Calculated properties

DFT (r2SCAN) run on Hg2Be3S3Te2 (R3m) finished: energy of formation = -0.4 eV/atom
DFT (LDA) run on LuFClI (R3m) finished: calculated smallest direct gap = 2.742 eV
DFT (r2SCAN) run on MgAg4Sn (F-43m), in the MgCu4Sn lattice (remark: without LO-TO splitting) finished: top optical phonon = 468 cm-1
PET-MAD-S 1.6+D3(BJ) (machine-learned potential) run on ordered Cd0.625Hg0.375S (P3m1), (0001)-plane biaxial strain: -3% finished: energy relative to the unstrained cell = 12.28 meV/atom, mean in-plane stress, positive in tension = -2.574 GPa